Computed values

At the transition-state theory on ωB97M-V//r²SCAN+rVV10 level, the reaction O-H* + HfCp2Me2 → O-Hf(C5H5)Me2* + CpH (HfCp2Me2 = bis(cyclopentadienyl)dimethylhafnium) at a full inhibitor layer of bis(dimethylamino)dimethylsilane (bound by SiMe2(NMe2)2 + H* → SiC4H12N* + C2H7N; 1.7 per nm²) on amorphous HfO2 film surface with an areal OH density of 6.7/nm² (1.19 nm² surface unit cell, gas-phase pressure of 10 Pa) (remark: not checked against measurements; an upper limit; from a constrained structure, not a true saddle; includes a rearrangement of the surface; one patch of a glass that a learned potential made; the final products' energy is unknown; the true top may be higher; with estimated vibrations) shows a log10 of the site-normalised net rate (s⁻¹) at 150 °C, parallel reactions not considered of -24.3, a log10 of the site-normalised net rate (s⁻¹) at 250 °C, parallel reactions not considered of -20.1 and a log10 of the site-normalised net rate (s⁻¹) at 350 °C, parallel reactions not considered of -17.3.
According to transition-state theory on optB88-vdW//r²SCAN+rVV10, the reaction CF3C2H4SH → C3H4F3S* + H* (by S-H scission) on clean Ru(0001) surface (1.01 nm² surface unit cell, gas-phase pressure of 10 Pa) (remark: r2SCAN+rVV10 missed its lab check on sticking probabilities; an upper limit; no saddle was found) has a log10 of the site-normalised net rate (s⁻¹) at 150 °C, parallel reactions not considered of 4.4, a log10 of the site-normalised net rate (s⁻¹) at 250 °C, parallel reactions not considered of 4.3, a log10 of the site-normalised net rate (s⁻¹) at 350 °C, parallel reactions not considered of 4.3 and a log10 of the site-normalised net rate (s⁻¹) at 450 °C, parallel reactions not considered of 4.2.
According to transition-state theory on optB88-vdW//r²SCAN+rVV10, the reaction Ru(C5H5)(CO)2* + H2 → RuH(C5H5)(CO)2* + H* (with that H on an atom that held the fragment, and then RuC7H6O2 leaves to the gas) on amorphous SiO2 with 4.1 OH per nm², carrying the product of O-H* + RuCpEt(CO)2 → O-Ru(C5H5)(CO)2* + C2H6 (1.45 nm² surface unit cell, gas-phase pressure of 10 Pa) (remark: not checked against measurements; an upper limit; one patch of a glass that a learned potential made; the precursor's own reaction is doubtful; the slab has a lower form) has a log10 of the site-normalised net rate (s⁻¹) at 150 °C, parallel reactions not considered of -9.3, a log10 of the site-normalised net rate (s⁻¹) at 250 °C, parallel reactions not considered of -6.8, a log10 of the site-normalised net rate (s⁻¹) at 350 °C, parallel reactions not considered of -5.1 and a log10 of the site-normalised net rate (s⁻¹) at 450 °C, parallel reactions not considered of -3.8.
At the transition-state theory on optB88-vdW//r²SCAN+rVV10 level, the reaction MoCp2H2 → MoH(C5H5)2* + H* (MoCp2H2 = bis(cyclopentadienyl)dihydridomolybdenum) on clean Pt(111) surface (1.07 nm² surface unit cell, gas-phase pressure of 10 Pa) (remark: r2SCAN+rVV10 missed its lab check on sticking probabilities; assumes that the H is carried off; its electronic state is in doubt; the adsorbed molecule has a nearly broken bond; with estimated vibrations) shows a log10 of the site-normalised net rate (s⁻¹) at 150 °C, parallel reactions not considered of 3.9, a log10 of the site-normalised net rate (s⁻¹) at 250 °C, parallel reactions not considered of 4.2, a log10 of the site-normalised net rate (s⁻¹) at 350 °C, parallel reactions not considered of 4.1 and a log10 of the site-normalised net rate (s⁻¹) at 450 °C, parallel reactions not considered of 4.1.
At the transition-state theory on r²SCAN+rVV10 level, the reaction [C2H3O2]* + RuCp2 → C5H5* + [C2H3O2]Ru(C5H5) (RuCp2 = bis(cyclopentadienyl)ruthenium) at a full inhibitor layer of acetic acid (bound by AcOH + NH2* → C2H3O2* + NH3; 4.3 per nm²) on amorphous Si3N4 surface with 4.3 NH2 nm⁻² and 4.3 NH nm⁻² (1.16 nm² surface unit cell, gas-phase pressure of 10 Pa) (remark: not checked against measurements; from a constrained structure, not a true saddle; its edge-sharing tetrahedra may be unusually reactive; one patch of a glass that a learned potential made; the final products' energy is unknown; the slab has a lower form; with estimated vibrations) shows a log10 of the site-normalised net rate (s⁻¹) at 150 °C, parallel reactions not considered of -49.4, a log10 of the site-normalised net rate (s⁻¹) at 250 °C, parallel reactions not considered of -40.1 and a log10 of the site-normalised net rate (s⁻¹) at 350 °C, parallel reactions not considered of -33.7.
According to transition-state theory on optB88-vdW//r²SCAN+rVV10, the reaction MoCl5 → MoCl4* + Cl* at a full inhibitor layer of ethanol (bound by EtOH + OH* → C2H5O* + H2O; 4.7 per nm²), less one molecule per cell, on amorphous Ta2O5 film surface with an areal OH density of 4.7/nm² (1.27 nm² surface unit cell, gas-phase pressure of 10 Pa) (remark: not checked against measurements; from a constrained structure, not a true saddle; one patch of a glass that a learned potential made; other bonds change too; the product can fall back, so it assumes a further step that takes 1 s; the slab has a lower form; with estimated vibrations) has a log10 of the site-normalised net rate (s⁻¹) at 250 °C, parallel reactions not considered of -10.9, a log10 of the site-normalised net rate (s⁻¹) at 400 °C, parallel reactions not considered of -11.4 and a log10 of the site-normalised net rate (s⁻¹) at 550 °C, parallel reactions not considered of -11.7.
According to transition-state theory on r²SCAN+rVV10, the reaction Ge-H* + SiHCl3 → Ge-SiHCl2* + HCl on H-terminated Si0.5Ge0.5(100)-(2×1) (one H per dimer atom) (1.22 nm² surface unit cell, gas-phase pressure of 10 Pa) (remark: this method missed its lab check on sticking probabilities; an upper limit; one random arrangement of the alloy; other bonds change too; with estimated vibrations) has a log10 of the site-normalised net rate (s⁻¹) at 150 °C, parallel reactions not considered of -17.0, a log10 of the site-normalised net rate (s⁻¹) at 250 °C, parallel reactions not considered of -13.7, a log10 of the site-normalised net rate (s⁻¹) at 350 °C, parallel reactions not considered of -11.4 and a log10 of the site-normalised net rate (s⁻¹) at 450 °C, parallel reactions not considered of -9.7.
At the transition-state theory on r²SCAN+rVV10 level, the reaction O-H* + Hf(MeCp)2Me2 → O-Hf(MeCp)2Me* + CH4 (Hf(MeCp)2Me2 = dimethylbis(methylcyclopentadienyl)hafnium) on amorphous TiO2 film surface with an areal OH density of 4.1/nm² (1.46 nm² surface unit cell, gas-phase pressure of 10 Pa) (remark: this method missed its lab check on sticking probabilities; one patch of a glass that a learned potential made) shows a log10 of the site-normalised net rate (s⁻¹) at 150 °C, parallel reactions not considered of 4.1, a log10 of the site-normalised net rate (s⁻¹) at 250 °C, parallel reactions not considered of 4.1, a log10 of the site-normalised net rate (s⁻¹) at 350 °C, parallel reactions not considered of 3.9 and a log10 of the site-normalised net rate (s⁻¹) at 450 °C, parallel reactions not considered of 3.4.